Calculated properties

| formula | symmetry | functional | result |
|---|---|---|---|
| NiAs-type TiAs | - | PBEsol+DMFT at 600 K with a fixed double counting, paramagnetic | band gap of the paramagnetic state from DMFT 0.0 eV; m*/m_DFT from DMFT 1.3; Sommerfeld coefficient γ per formula unit from DMFT 5.1 mJ/(mol K²); maximum root-mean-square z component of the instantaneous local moment in DMFT 1.61 μB; largest persistent on-site moment along one axis in the paramagnetic DMFT solution 0.2 μB |
| Ba2ZnCl6 | P21/c | r²SCAN+rVV10 | density 3.78 g/cm³; E_compound − E_competing phases 14 meV atom⁻¹; cohesive energy (E_coh) 4.04 eV per atom |